Calculated properties

| Crystal | Symmetry | System | Functional | Remark | Result |
|---|---|---|---|---|---|
| carbon–argon neutral-atom pair in isolation | - | most stable electronic state found, E = 0 for the dissociated atoms | scalar-relativistic ωB97M-V | not checked against measurements | interaction energy at a separation of 0.1 Å 8156.3 eV; interaction energy at a separation of 0.125 Å 5743.0 eV; interaction energy at a separation of 0.15 Å 4260.3 eV; interaction energy at a separation of 0.2 Å 2574.9 eV; interaction energy at a separation of 0.25 Å 1656.9 eV; interaction energy at a separation of 0.3 Å 1107.4 eV |
| di-sec-butylamine adsorbed on α-cristobalite SiO2(101) with 4.9 single silanols per nm² | - | non-dissociative adsorption, θ = 0.61 nm⁻² | r2SCAN+rVV10 | - | deformation energy of the substrate 0.44 eV; distortion energy of the adsorbate, E_dist,ads 0.06 eV; interaction energy of the deformed adsorbate and surface -1.63 eV; nonlocal dispersion contribution to the adsorption energy -0.43 eV |
| zinc-blende GeSi | - | Co incorporated on the Si sublattice | DD-RSH-CAM | this charge state isn't settled | nearest-neighbour Co–Ge distance, charge state +1 2.44 Å; Δr(Co) from the lattice site, q = +1 0.08 Å; nearest-neighbour Co–Ge distance, charge state 0 2.44 Å; Δr(Co) from the lattice site, q = 0 0.03 Å; nearest-neighbour Co–Ge distance, charge state -1 2.40 Å; Δr(Co) from the lattice site, q = -1 0.04 Å |
| Rh | Fm-3m | Zn on Rh's site next to a vacancy of Rh, in the lowest form on its migration path | DFT (r2SCAN) | a rival form or path lies close; the same calculation in PBEsol missed its lab check | relaxation volume -4.8 Å^3 |
| gas-phase dissociation SiMe3Cl → SiMe3 + Cl | - | - | ωB97M-V//ωB97X-D3(BJ) | not checked against measurements | bond dissociation energy D_0 5.15 eV |
| β-Si3N4(0001) with 6.0 F and 6.0 NH per nm² | - | C atom (in C4H10AlO; bonded to 3 H and C; one of 2 alike) of reacted AlMe2(OiPr) (split into C4H10AlFO (with F from the slab, on F) and CH3 (on Si)), areal coverage of 0.67 per square nanometer | HSE06 ΔSCF on r2SCAN+rVV10 geometries | its lab check passed, but had no case like this; other products may be lower | binding energy Eb of the carbon 1s level with respect to the vacuum level of the surface without adsorbates (calibrated to one measured line) 289.47 eV |
| SiBr₃N(CH₃)₂(ads) → N(CH₃)₂(ads) + SiBr₃(ads) on C54-phase TiSi₂(111) with Si termination | - | - | RPBE//rev-vdW-DF2 | a lower path, on which other bonds change too, may exist; only an estimate, as no saddle converged; further bonds break past the saddle; the reactant is unbound in this method, so this means little | Ea from the adsorbed reactant 1.29 eV |
| baddeleyite-type hafnium dioxide | - | In incorporated on the Hf sublattice, charge +1, spin 1, about C1 symmetry, nucleus: In with 7 O at 2.08 to 2.50 Å, part of the defect, 2.21 Å from the atom with the most spin | DD-PBE0 on HSE06 geometries | a lower, rearranged state exists; the isotropic part lacks core polarization | isotropic hyperfine coupling constant a_iso for ¹¹⁵In -103 MHz; b(¹¹⁵In) (A∥ = a + 2b) 1.59 MHz |
| F dopant at the O site of amorphous In-Zn-O with cation ratio In:Zn = 5:1 | - | parent site O, CN = 3: Zn (1.93 Å), In (2.10 Å), In (2.14 Å) | DD-PBE0 | a learned potential made the glass; not checked against measurements; one site in one model | V_O filling energy per ½F₂ (charge 0 vacant, +1 occupied, εF at the CBM, negative if energy is released) -5.12 eV; V_O filling energy per ½F₂ (charge +2 vacant, +1 occupied, εF at the CBM, negative if energy is released) -4.23 eV |
| m-ZrO₂(-111) fluorinated to 18.0 F per nm² | - | reaction Zr(acac)* + 3 F* → Zr vacancy + ZrF3(acac)(g) at a top Zr atom (originally bonded to already come out onto the surface, 6.4 Å from its site, and has 6 F), with surface reconstruction, 1.33 nm² surface cell | rev-vdW-DF2//r2SCAN+rVV10 | not checked against measurements; includes a rearrangement of the surface; the surface has many rebuilt forms, and lower ones may exist; the surface is metastable, as it has a lower form | E_des of the etch product 2.63 eV |
| bare cubic TaN(100), distorted | - | reaction BuPO3H2 → O2P(OH)Bu* + H* (by O-H scission, with the H going to the surface's N; BuPO3H2 = butylphosphonic acid), 1.54 nm² cell, gas at 10 Pa | transition-state theory on rev-vdW-DF2//r2SCAN+rVV10 | this method missed its lab check on sticking probabilities; a structure isn't fully relaxed; an upper limit; its electronic state is in doubt; no saddle was found; the ideal slab's distortion is peculiar to this cell | log10 γ (γ = reaction probability per collision) at 250 °C 0.0 |
| dissociative electron attachment to gas-phase Co(CO)(NO) forming NO⁻ and Co(CO) | - | - | r2SCAN-D4//ωB97X-D3(BJ) | not checked against measurements | thermodynamic threshold (T = 0 K) 2.31 eV |
| gaseous CF3COOH | - | name: trifluoroacetic acid | r2SCAN-D4//ωB97X-D3(BJ) | this method's mean absolute error is over its lab check's limit; the ion is at best metastable | electron affinity (adiabatic) 0.11 eV |
| perovskite cell of 8 SrZrO₃ units with 6 of its strontium atoms replaced by barium | - | 1 SQS cell, unstressed, sp. gr. P21/m, apc ≤ bpc ≤ cpc | PBEsol on r2SCAN+rVV10 geometries | not checked against measurements; its symmetry isn't settled | mean Born effective charge Z*aa of Ba 2.67 e; average Z*bb(Ba) 2.68 e; mean Born effective charge Z*cc of Ba 2.79 e; mean Born effective charge Z*aa of Sr 2.55 e; average Z*bb(Sr) 2.52 e; mean Born effective charge Z*cc of Sr 2.71 e |
| cluster of 6 Ir atoms on graphene | - | minimum-energy configuration found, non-reacted with the surface | rev-vdW-DF2 | the same calculation in r2SCAN+rVV10 missed its lab check | energy gain per atom on clustering of isolated adatoms (positive if clustering is favorable) 3.05 eV; ΔE for detaching one adatom to infinite separation on the surface 4.56 eV; formation energy per atom with respect to bulk metal 3.14 eV; average binding energy per atom of the supported cluster, free-atom reference (positive = bound) 4.57 eV; fragmentation energy into adsorbed clusters of 4 and 2 atoms 4.84 eV; fragmentation energy into adsorbed clusters of 3 and 3 atoms 5.53 eV |
| gaseous Mo(C4H6)⁺ | - | quartet, cation of: (butadiene)molybdenum | ωB97X-D3(BJ) | - | minimum Mo–C distance between central atom and ligand 2.151 Å; maximum Mo–C distance (central atom to ligand) 2.223 Å |
| rutile TiO2 with 2 Ga for Ti and 2 Ta for Ti in 8 formula units | - | lowest arrangement found, stress-free, space group Cm, the ideal rutile cell's axes a ≤ b | DFT-PBEsol | not checked against measurements; functionals disagree on whether it's polar; undoped rutile TiO2 comes out much too soft; includes local shifts around the defects | polar displacement parallel to a averaged over titanium sites 0.015 Å; mean Ti polar displacement ⟨ub⟩ 0.015 Å; average c-axis polar displacement of titanium atoms 0.038 Å |
| an O vacancy holding one H in amorphous In-Ga-Zn oxide (In:Ga:Zn = 4:1:1) | - | mean over 4 sites with 4 In around the site | hybrid DFT (HSE06) | a learned potential made the glass; not checked against measurements; in r2SCAN it would probably ionise first at some sites | min. single-hop energy barrier for hydroxyl formation from H bound to metal, charge state +1 1.07 eV; Ea,min of a single metal-to-metal H hop, q = +1 1.77 eV |
| aqueous cleavage of the B-O bond of B(OH)2-OPO(OH)2 (a cluster model of borophosphosilicate glass) by HF | - | associative pathway, 3 additional explicit waters, etchant concentration 1 mol/L | DLPNO-CCSD(T)/CBS//B3LYP-D4 plus ωB97M-V/SMD solvation | this method missed its lab check; the change with temperature is unreliable | log10 of the Eyring rate constant per bond (s⁻¹) at 80 °C and 1 M etchant 5.3 |
| freestanding anatase (I41/amd) TiO₂ (110) slab with 6 cation layers | - | pristine surface | r2SCAN+rVV10 | not checked against measurements | specific surface energy (mean of both faces) 1.5 J m⁻²; unsigned vacuum potential jump ΔV_vac between opposite faces 0.00 eV |
| gas-phase dissociative electron attachment e⁻ + CF3C≡CF → C3F3⁻ + F | - | parent molecule: tetrafluoropropyne | ωB97M-V//ωB97X-D3(BJ) | not checked against measurements | thermodynamic threshold (T = 0 K) 2.83 eV |
| non-crystalline InGaZnO₄ | - | Ga atom (bonded to 5 O; 2.80 Å from the defect) at interstitial H (charge -1; as a hydroxyl; nearest metals In at 2.6 Å, Zn at 2.6 Å, Ga at 2.7 Å, Ga at 2.8 Å and In at 3.0 Å) | LAK on r2SCAN geometries | such values missed their lab check; a learned potential made the glass; metals trap two of the electrons, and in HSE06 such forms are almost never as stable as charge +1; includes a lasting rearrangement of the glass; the sign means little, as η is near 1 | ⁷¹Ga NMR quadrupolar coupling parameter C_Q -22.6 MHz |
| the gas-phase reaction TaCp(CO)4 → TaCp(CO)3 + CO | - | - | CCSD(T)//PBE0-D3(BJ) | not checked against measurements; a ground state's spin is unsure | molar enthalpy of reaction at 298 K 201.6 kJ/mol |
| PH₃ on Si-terminated Mo₃Si(110) | - | - | rev-vdW-DF2 | - | smallest bond length between P of the adsorbate and Mo of the surface 2.47 Å; length of the longest P-H bond within the adsorbed species 1.43 Å |